Simulation summary

rock salt cesium fluoride (space group Fm3̄m, No. 225), +3% biaxial strain parallel to (001), zero out-of-plane strain by GGA-PBEsol -> avg. NN distance rNN 2.972 Å, shortest F–X distance (X in the first shell) 2.972 Å, maximum distance from F to its first-shell neighbors 3.061 Å
Ti₃CN₂ (space group P3̄m1, No. 164), +1.6% biaxial strain parallel to (0001), zero out-of-plane strain by GGA-PBE -> avg. NN distance rNN 2.149 Å, shortest Ti–X distance (X in the first shell) 2.144 Å, maximum distance from Ti to its first-shell neighbors 2.188 Å
barium yttrium titanium oxide Ba₂YTi₃O₈ (space group P4/mmm, No. 123), applied [001]–[100] shear of +1.5% by GGA-PBE -> avg. NN distance rNN 2.135 Å, shortest Ti–X distance (X in the first shell) 1.962 Å, maximum distance from Ti to its first-shell neighbors 2.109 Å
HfZrGe₂O₈ (space group I4̄, No. 82), -3% biaxial strain parallel to (001), zero out-of-plane strain by r²SCAN -> avg. NN distance rNN 1.802 Å, shortest Ge–X distance (X in the first shell) 1.745 Å, maximum distance from Ge to its first-shell neighbors 1.746 Å
ordered Mg₀.₄Zn₀.₆O (space group C2/m, No. 12), applied [010]–[100] shear of +3% by GGA-PBE -> avg. NN distance rNN 2.127 Å, shortest Zn–X distance (X in the first shell) 2.139 Å, maximum distance from Zn to its first-shell neighbors 2.203 Å
RuBC (space group P6̄m2, No. 187), using the CoBC cell parameters by GGA-PBE -> avg. NN distance rNN 1.850 Å, average nearest-neighbor distance at the 12-coordinate Ru site 2.390 Å
TaWSSe3 (space group P3m1), -4.5% uniaxial strain along [11-20], other dimensions held by PBE+D3(BJ) -> avg. NN distance rNN 2.501 Å, shortest Ta–X distance (X in the first shell) 2.555 Å, maximum distance from Ta to its first-shell neighbors 2.579 Å
ordered In₀.₅Ga₀.₅Se, nanosheet, under an in-plane biaxial strain of +2% by GGA-PBEsol -> avg. NN distance rNN 2.528 Å, height difference Δz between the highest and lowest atoms 5.202 Å, shortest Ga–X distance (X in the first shell) 2.475 Å, maximum distance from Ga to its first-shell neighbors 2.511 Å
Ti3V2CN4 (space group R3m), +5.4% shear strain between [0001] and [1-100] by GGA-PBEsol -> avg. NN distance rNN 2.019 Å, shortest Ti–X distance (X in the first shell) 2.018 Å, maximum distance from Ti to its first-shell neighbors 2.151 Å
La₂Ni₂Ga₃Al intermetallic (space group Amm2, No. 38), +3% biaxial strain parallel to (010), zero out-of-plane strain by GGA-PBEsol -> avg. NN distance rNN 2.672 Å, shortest La–X distance (X in the first shell) 3.249 Å, maximum distance from La to its first-shell neighbors 3.536 Å
HgSiS₃, nanosheet by rev-vdW-DF2 -> avg. NN distance rNN 2.451 Å, height difference Δz between the highest and lowest atoms 6.376 Å, lattice parameter a 3.493 Å, average nearest-neighbor distance at the 3-coordinate Hg site 2.541 Å
eta-Cu2In (space group P63/mmc), on the lattice of Ni2In by GGA-PBE -> avg. NN distance rNN 2.534 Å, Cu-site bond distance averaged over the first neighbor shell 2.744 Å
laitakarite (Bi₄Se₃), +3% biaxial strain parallel to (112̄0), zero out-of-plane strain by PBE+D3(BJ) -> avg. NN distance rNN 2.980 Å, shortest Se–X distance (X in the first shell) 2.914 Å, maximum distance from Se to its first-shell neighbors 3.130 Å
neodymium cuprate (space group I4/mmm, No. 139), using the Gd₂CuO₄ cell parameters by LDA -> avg. NN distance rNN 2.115 Å, average nearest-neighbor distance at the 4-coordinate Nd site 2.269 Å
molybdenum disulfide, nanosheet by GGA-PBEsol -> avg. NN distance rNN 2.393 Å, height difference Δz between the highest and lowest atoms 3.119 Å, lattice parameter a 3.144 Å, average nearest-neighbor distance at the 3-coordinate S site 2.393 Å
indium scandium oxide InScO₃ (space group R3, No. 146), using the InAlO₃ cell parameters by GGA-PBEsol -> avg. NN distance rNN 1.992 Å, average nearest-neighbor distance at the 6-coordinate Sc site 2.046 Å
copper indium gallium oxide Cu₂InGaO₄ (space group P3̄m1, No. 164), using the Cu₂InAlO₄ cell parameters by GGA-PBE -> avg. NN distance rNN 1.907 Å, average nearest-neighbor distance at the 6-coordinate Ga site 2.041 Å
NaLaSn2O6 (space group I-42m), +2% biaxial strain in the (110) plane, other dimensions held by GGA-PBEsol -> avg. NN distance rNN 2.169 Å, shortest Na–X distance (X in the first shell) 2.641 Å, maximum distance from Na to its first-shell neighbors 2.830 Å
MoCoAl₁₀ intermetallic (space group R3̄, No. 148), +2.4% biaxial strain parallel to (0001), zero out-of-plane strain by GGA-PBEsol -> avg. NN distance rNN 2.679 Å, shortest Mo–X distance (X in the first shell) 2.728 Å, maximum distance from Mo to its first-shell neighbors 2.886 Å
chromium(III) sulfide (space group R3̄, No. 148), +2.4% uniaxial deformation along [0001], cell otherwise fixed by LDA -> avg. NN distance rNN 2.317 Å, shortest Cr–X distance (X in the first shell) 2.314 Å, maximum distance from Cr to its first-shell neighbors 2.340 Å
colquiriite-type LiCaCrF₆, applied [11̄00]–[0001] shear of +4.5% by GGA-PBEsol -> avg. NN distance rNN 1.950 Å, shortest Li–X distance (X in the first shell) 1.989 Å, maximum distance from Li to its first-shell neighbors 2.046 Å
hafnium zirconium nitride HfZr₂N₃ (space group C2/m, No. 12), -3% uniaxial deformation along [001], cell otherwise fixed by r²SCAN -> avg. NN distance rNN 2.232 Å, shortest Zr–X distance (X in the first shell) 2.236 Å, maximum distance from Zr to its first-shell neighbors 2.326 Å
MgAg6 (space group I4/mmm), +1% uniaxial strain along [100], other dimensions held by GGA-PBEsol -> avg. NN distance rNN 2.863 Å, shortest Mg–X distance (X in the first shell) 2.870 Å, maximum distance from Mg to its first-shell neighbors 2.956 Å
PbSi₂Ge₃ (space group P3m1, No. 156), +2.25% biaxial strain parallel to (0001), zero out-of-plane strain by GGA-PBE -> avg. NN distance rNN 2.506 Å, shortest Si–X distance (X in the first shell) 2.433 Å, maximum distance from Si to its first-shell neighbors 2.550 Å
B2NAs (space group Cm), on the lattice of B2NP by GGA-PBE -> avg. NN distance rNN 1.610 Å, average nearest-neighbor distance at the 4-coordinate As site 1.968 Å
indium aluminum oxide InAlO₃ (space group R3m, No. 160), using the GaAlO₃ cell parameters by PBE+D3(BJ) -> avg. NN distance rNN 1.935 Å, average nearest-neighbor distance at the 4-coordinate In site 1.992 Å
Si₈C₇Ge (space group Pm, No. 6), +1.5% uniaxial deformation along [010], cell otherwise fixed by GGA-PBEsol -> avg. NN distance rNN 1.919 Å, shortest Ge–X distance (X in the first shell) 2.195 Å, maximum distance from Ge to its first-shell neighbors 2.245 Å
HgCdSTe (space group R3m, No. 160), +1.5% biaxial strain parallel to (101̄0), zero out-of-plane strain by GGA-PBEsol -> avg. NN distance rNN 2.635 Å, shortest Te–X distance (X in the first shell) 2.786 Å, maximum distance from Te to its first-shell neighbors 2.845 Å
niobium diselenide, nanosheet by GGA-PBE -> avg. NN distance rNN 2.612 Å, height difference Δz between the highest and lowest atoms 3.341 Å, lattice parameter a 3.479 Å, average nearest-neighbor distance at the 6-coordinate Nb site 2.612 Å
CuGaO2 (space group Pna21), -1.5% biaxial strain in the (100) plane, other dimensions held by GGA-PBEsol -> avg. NN distance rNN 1.870 Å, shortest O–X distance (X in the first shell) 1.847 Å, maximum distance from O to its first-shell neighbors 1.944 Å
zirconia (space group P4₂/nmc, No. 137), applied [001]–[100] shear of +3% by GGA-PBE -> avg. NN distance rNN 2.073 Å, shortest Zr–X distance (X in the first shell) 2.070 Å, maximum distance from Zr to its first-shell neighbors 2.087 Å
zirconium tantalum carbide ZrTa₆C₇ (space group R3̄m, No. 166), +1.5% biaxial strain parallel to (0001), zero out-of-plane strain by GGA-PBEsol -> avg. NN distance rNN 2.249 Å, shortest C–X distance (X in the first shell) 2.238 Å, maximum distance from C to its first-shell neighbors 2.325 Å